Calculated properties

1. the reaction TaCp(CO)* → Ta(Cp)* + CO* on Si-terminated TaSi2(10-12): r2SCAN+rVV10//rev-vdW-DF2 (remark: this method puts whole depositions too far uphill; the surface itself rearranges) ΔE of reaction with adsorbates at infinite separation -0.12 eV
2. Ru (0001), bare, reaction HfCpCl3 → Hf(C5H5)Cl2* + Cl* (HfCpCl3 = trichloro(cyclopentadienyl)hafnium) at a full inhibitor layer of bis(dimethylamino)dimethylsilane (bound by SiMe2(NMe2)2 → SiC6H17N2* + ½ H2; 1.9 per nm²), 1.57 nm² periodic slab model: optB88-vdW//r2SCAN+rVV10 (remark: not checked against measurements; the inhibitors move aside, over an unknown barrier) ΔEr for forming the adsorbed products from the non-interacting reactants -1.02 eV
3. decomposition of surface-bound BH₂Br to surface-bound BHBr and hydrogen adatom on W(110): optB88-vdW//rev-vdW-DF2 (remark: not checked against measurements) ΔE of reaction with adsorbates at infinite separation -0.01 eV
4. otherwise bare Si(001)-(2×1), reaction BH2* → BH* + H* (decomposition of an adsorbed fragment; the group's H moves to a surface Si atom that is three or more bonds from its site, and its B atom bonds to a surface Si atom that is two bonds from its site) at the two atoms of one dimer (Si-BH2 and Si-H), 2.36 nm² simulation cell: rev-vdW-DF2//r2SCAN+rVV10 (remark: not checked against measurements; a bare dimer is flat rather than buckled in some state; the surface rearranged as it relaxed) reaction energy (negative = exothermic) -0.25 eV, energy of reaction to the product, lowest-energy site found -0.63 eV
5. amorphous InGaZnO₄ surface with an OH density of 6.9 nm⁻², reaction O-H* + O-SiCl3* → (O)2SiCl2* + HCl (later ligand exchange; following O-H* + SiCl4 → O-SiCl3* + HCl; the grafted Si is bonded to one O of the surface), 1.16 nm² simulation cell: rev-vdW-DF2//r2SCAN+rVV10 (remark: not checked against measurements; may be largely strain; one patch of a glass that a learned potential made) reaction energy including product desorption 0.20 eV, reaction energy ΔE before by-product desorption, products adsorbed -0.24 eV, E_des of the gaseous product 0.43 eV
6. decomposition of surface-bound SiH₂F₂ to surface-bound SiH₂F and fluorine adatom on Mo(321): r2SCAN+rVV10//rev-vdW-DF2 (remark: not checked against measurements) ΔE of reaction with adsorbates at infinite separation -1.27 eV
7. a-SiO₂ with 4.1 Si-CH₃ groups/nm², etch step (*O)3Si(CH3) + HF(g) + HF(g) → (*O)2SiF(CH3) + *OH + HF(g) (HF breaking the Si-O back bond, with a second HF as the proton's relay), scission of the 1.62 Å bond at the Si with starting bonds Si-O 1.62, 1.64, 1.67 Å and Si-C 1.85 Å, in-plane cell area 1.45 nm²: r2SCAN+rVV10 (remark: not checked against measurements; may include the release of crowding strain; one patch of a glass that a learned potential made; one site of one small amorphous model) reaction energy from separated reactants to separated products -0.20 eV, reaction energy from separated reactants to adsorbed products -0.60 eV
8. reaction Mo(N(CH3)2)2(NH2)* + H* → Mo(N(CH3)2)(NH2)* + HN(CH3)2* on Mo/N-terminated β-Mo2N(001): optB88-vdW//rev-vdW-DF2 (remark: this method puts whole depositions too far uphill) ΔE of reaction with adsorbates at infinite separation -0.10 eV
9. amorphous WO3 with 4.1 OH per nm² (a model of tungsten's native oxide), carrying the product of O-H* + MoO2Cl2 → O-MoO2Cl* + HCl, reaction MoO2Cl* + H2 → MoHO2* + HCl, 1.46 nm² periodic slab model: optB88-vdW//r2SCAN+rVV10 (remark: not checked against measurements; one patch of a glass that a learned potential made; the precursor's own reaction is doubtful) ΔEr for forming the adsorbed products from the non-interacting reactants 1.01 eV, reaction energy from the separated reactants to the separated products 1.34 eV, overall reaction energy, separated reactants to separated products (annealed surface) 1.20 eV, product desorption energy 0.33 eV
10. Co (0001), bare, reaction [C4H9S]* + MoO2Cl2 → Cl* + [C4H9S]MoO2Cl at a full inhibitor layer of butanethiol (bound by BuSH → C4H9S* + ½ H2; 6.1 per nm²), 1.47 nm² periodic slab model: r2SCAN+rVV10 (remark: not checked against measurements) ΔEr for forming the adsorbed products from the non-interacting reactants 0.40 eV
11. a-Si₃N₄ surface bearing 4.3 NH₂ groups and 4.3 NH groups per nm², reaction Hf(NMe2)4 → HfC8H24N4* (in which the surface's N-Si bond parts; Hf(NMe2)4 = tetrakis(dimethylamido)hafnium), 1.16 nm² periodic slab model: r2SCAN+rVV10 (remark: not checked against measurements; its edge-sharing tetrahedra may be unusually reactive; one patch of a glass that a learned potential made; other bonds change too; the slab has a lower form) reaction energy from the separated reactants to the adsorbed products, with the surface annealed -2.14 eV
12. reaction Ir(CH2CHCHCH2)(Cp)* + O* → Ir(Cp)* + CH2CHCH(CH2)O* on Ir(111): RPBE//rev-vdW-DF2 (remark: this method puts whole depositions too far uphill) ΔE of reaction with adsorbates at infinite separation -2.07 eV
13. the reaction Rh(cod)(Cp)* → Rh(cyclo[CCH2CH2CHCHCH2CH2CH])(Cp)* + H* on Rh(211), cod: 1,5-cyclooctadiene: rev-vdW-DF2 (remark: this method puts whole depositions too far uphill) ΔE of reaction with adsorbates at infinite separation -1.56 eV
14. bare C54-phase TiSi₂(001), reaction SiMe3(NMe2) → C5H14NSi* + H* (by C-H scission; SiMe3(NMe2) = (dimethylamino)trimethylsilane), 1.57 nm² periodic slab model: optB88-vdW//r2SCAN+rVV10 (remark: not checked against measurements; other bonds change too; the slab has a lower form) ΔEr for forming the adsorbed products from the non-interacting reactants -0.47 eV
15. the reaction cyclo[CH2CH2CH2CH2CH]* → cyclo[CH2CH2CH2CHCH]* + H* on Al/Sc-terminated Al3Sc(111): rev-vdW-DF2 (remark: not checked against measurements) ΔE of reaction with adsorbates at infinite separation -0.01 eV
16. dissociation step c-CH(SiI₃)CHCHCHCH(ad) → c-C5H5(ad) + SiI₃(ad) on the Si-terminated (011) facet of PtSi (axis convention b < a < c): optB88-vdW//rev-vdW-DF2 (remark: not checked against measurements; a pose with a barely broken bond is lower) ΔE of reaction with adsorbates at infinite separation -0.09 eV
17. decomposition of surface-bound SiHCH₃ to surface-bound SiCH₃ and hydrogen adatom on Ni(111): r2SCAN+rVV10//rev-vdW-DF2 (remark: not checked against measurements) ΔE of reaction with adsorbates at infinite separation -0.29 eV
18. HfSiO₄ (amorphous), reaction Si-O + H2 → Si-H + H-O of one molecule with one Si-O bond, attack on Si with 4 O ligands, at one bond of length 1.59 Å selected for a low TS, leaving O attached to 1 Si and 1 Hf at 103° relative to the bond: rev-vdW-DF2 on r2SCAN+rVV10 geometries (remark: the same calculation in r2SCAN+rVV10 missed its lab check on reaction energies; a learned potential made the glass; other bonds change too; the search is unsure in glasses with a metal; the attacked bond doesn't fully break) reaction energy relative to the gas-phase molecule and the pristine glass (negative = exothermic) 0.60 eV
19. the reaction TaCl3* → TaCl2* + Cl* on Al-terminated Al3Ta(110): RPBE//rev-vdW-DF2 (remark: this method puts whole depositions too far uphill; may be bound too weakly, as this method favours another spin) ΔE of reaction with adsorbates at infinite separation -0.15 eV
20. otherwise clean Si(001)-2×1 with one Ge atom replacing the atom at the nearest equivalent top site not bonded to the site, reaction Cl* + H* → HCl(g) (recombinative desorption) at neighbouring atoms of two dimers in one row (Si-Cl and Si-H), 2.36 nm² simulation cell: r2SCAN+rVV10 (remark: not checked against measurements) reaction energy including product desorption 2.64 eV
21. the reaction CH3C(C)C(C)CH3* → 2 CH3CC* on Ru/Si-terminated CsCl-type RuSi(110): rev-vdW-DF2 (remark: not checked against measurements) ΔE of reaction with adsorbates at infinite separation 0.95 eV
22. the reaction Al(C2H5)2* + CuCl* → Al(C2H5)2Cl* + Cu* on Al-terminated θ-CuAl2(001): RPBE//rev-vdW-DF2 (remark: this method puts whole depositions too far uphill; the surface itself rearranges) ΔE of reaction with adsorbates at infinite separation -0.24 eV
23. CHNH* → CH* + NH* on Co/Si-terminated CoSi(100): rev-vdW-DF2 (remark: not checked against measurements) ΔE of reaction with adsorbates at infinite separation -0.03 eV
24. amorphous HfO₂ surface with an OH density of 6.7 nm⁻², reaction OH* + PhPO3H2 → C6H6O3P* + H2O (with further changes of bonds; PhPO3H2 = phenylphosphonic acid), 1.19 nm² periodic slab model: HSE06-D3(BJ)//r2SCAN+rVV10 (remark: not checked against measurements; one patch of a glass that a learned potential made; other bonds change too) reaction energy from the separated reactants to the separated products -2.37 eV